Simulation summary

| formula | space group | case | theory | remark | result |
|---|---|---|---|---|---|
| orthorhombic perovskite PbZrO3 | #55 | Cd_{Pb}, Wyckoff position 4h, coordinated by 8 O at 2.73 Å on average | DD-RSH-CAM | this charge state isn't settled | minimum Cd–O interatomic distance in charge state +2 2.29 Å; displacement of Cd from the lattice site in charge state +2 0.25 Å; minimum Cd–O interatomic distance in charge state 0 2.31 Å; displacement of Cd from the lattice site in charge state 0 0.25 Å; minimum Cd–O interatomic distance in charge state -2 2.77 Å; displacement of Cd from the lattice site in charge state -2 0.41 Å |
| polar orthorhombic ZrO2 | - | Cd_{Zr} | r2SCAN meta-GGA | - | minimum Cd–O interatomic distance in charge state 0 2.13 Å; displacement of Cd from the lattice site in charge state 0 0.07 Å; minimum Cd–O interatomic distance in charge state -1 2.13 Å; displacement of Cd from the lattice site in charge state -1 0.10 Å |